compound  system  method  remark  final-state (screening) part of the Al 2p3/2 shift (relative to the substrate's own line) [eV]
AlN(0001), with three F for every four top Al atoms  surface Al atom (bonded to 3 N, and to O of the adsorbate; 1.8 Å below the adsorbate-free surface's top heavy atom) beside intact adsorbed H2O, coverage 1.00 per nm²  r2SCAN ΔSCF on r2SCAN+rVV10 geometries  its lab check passed, but had no case like this; the slab has an unscreened polarization field; a bond of the surface opens  0.33